Q: What does r²SCAN+rVV10 give for hexagonal 2H-WSe$_{2}$ (P63/mmc) with W sites 4.17% occupied by Ru (6.7×10²⁰ dopants/cm³) (bulk layered crystal, periodic array of neutral dopants, at the undoped r2SCAN+rVV10 lattice, site symmetry mm2) (remark: not checked against measurements; another form is close in energy, and other methods may prefer it)?
A: The Δc/c upon cell relaxation is -0.101 %, the stress-free strain perpendicular to c is 0.094 %, the fractional lattice constant change divided by dopant number density is 0.43 Å³ and the computed lattice-strain contribution to the doping-induced band gap change is -0.006 eV.